Relaxed structures from a DFT study of the reaction Ru(dmpd)2* + O* → Ru(dmpd)* + CH3C(CH2)CHC(CH2)(CH3)O* on Ru(10-15) precovered with 5.9 O per nm²

They can include metastable forms and reference structures, such as a clean host or a free molecule. Learned potentials proposed many of the starting structures, and made any amorphous part.

A slab (O10Ru100), relaxed in rev-vdW-DF2 with the first 50 atoms held:
110
Lattice="14.2115 0 0 -6.4626 11.9131 0 0 0 25" pbc="T T F"
Ru 7.378 0.919 6
Ru 6.086 3.301 6
Ru 4.793 5.684 6
Ru 3.501 8.067 6
Ru 2.208 10.449 6
Ru 0.273 0.148 6.134
Ru -1.02 2.53 6.134
Ru -2.312 4.913 6.134
Ru -3.605 7.296 6.134
Ru -4.897 9.678 6.134
Ru 4.793 1.058 6.803
Ru 3.501 3.441 6.803
Ru 2.208 5.824 6.803
Ru 0.916 8.206 6.803
Ru -0.377 10.589 6.803
Ru 11.899 0.287 6.937
Ru 10.607 2.67 6.937
Ru 9.314 5.053 6.937
Ru 8.022 7.435 6.937
Ru 6.729 9.818 6.937
Ru 2.208 1.198 7.607
Ru 0.916 3.581 7.607
Ru -0.377 5.963 7.607
Ru -1.669 8.346 7.607
Ru -2.962 10.729 7.607
Ru 9.314 0.427 7.741
Ru 8.022 2.81 7.741
Ru 6.729 5.192 7.741
Ru 5.437 7.575 7.741
Ru 4.144 9.957 7.741
Ru -0.377 1.338 8.411
Ru -1.669 3.72 8.411
Ru -2.962 6.103 8.411
Ru -4.254 8.485 8.411
Ru -5.547 10.868 8.411
Ru 6.729 0.567 8.544
Ru 5.437 2.949 8.544
Ru 4.144 5.332 8.544
Ru 2.852 7.714 8.544
Ru 1.559 10.097 8.544
Ru 11.25 1.477 9.214
Ru 9.957 3.86 9.214
Ru 8.665 6.242 9.214
Ru 7.372 8.625 9.214
Ru 6.08 11.008 9.214
Ru 4.144 0.706 9.348
Ru 2.852 3.089 9.348
Ru 1.559 5.471 9.348
Ru 0.267 7.854 9.348
Ru -1.026 10.237 9.348
Ru 8.658 1.611 9.978
Ru 7.392 4.006 10.021
Ru 6.091 6.39 10.009
Ru 4.798 8.775 10.011
Ru 3.508 11.163 10.01
Ru 1.557 0.853 10.106
Ru -1.019 5.6 10.137
Ru -2.319 7.981 10.096
Ru 0.274 3.225 10.176
Ru -3.592 10.369 10.155
Ru 6.059 1.743 10.823
Ru 4.759 4.125 10.821
Ru 3.487 6.535 10.801
Ru 2.196 8.886 10.799
Ru 0.878 11.275 10.832
Ru 13.162 0.983 10.926
Ru 11.894 3.376 10.908
Ru 10.597 5.727 10.918
Ru 9.298 8.123 10.919
Ru 8.004 10.518 10.909
Ru 3.526 1.911 11.647
Ru 2.176 4.29 11.609
Ru -0.367 9.063 11.637
Ru -1.639 11.438 11.599
Ru 7.978 5.866 11.746
Ru 0.921 6.633 11.668
Ru 5.398 10.639 11.741
Ru 10.642 1.103 11.763
Ru 9.301 3.559 11.759
Ru 6.674 8.255 11.752
Ru -0.338 4.467 12.395
Ru -1.725 6.763 12.366
Ru 7.986 1.245 12.502
Ru 0.878 2.005 12.452
Ru 6.677 3.684 12.463
Ru 5.45 6.015 12.452
Ru 4.115 8.414 12.479
Ru -3.103 9.196 12.462
Ru 2.842 10.753 12.451
Ru -4.259 11.427 12.454
Ru 11.271 4.664 13.129
Ru 9.869 6.789 13.092
Ru 8.667 9.355 13.068
Ru 7.296 11.654 13.124
O 9.621 2.138 13.181
Ru 12.593 2.178 13.152
O 2.543 1.308 13.269
Ru 2.895 6.256 13.3
O -1.425 8.466 13.268
Ru 1.685 8.528 13.297
Ru 5.579 1.463 13.383
Ru 4.251 3.834 13.382
Ru 0.359 11.041 13.387
O -3.977 10.161 14.041
O -1.346 3.976 14.062
O -0.08 1.352 14.154
O 3.345 5.079 14.622
O 0.948 9.59 14.595
O 4.878 2.662 14.718
O 6.185 0.252 14.76
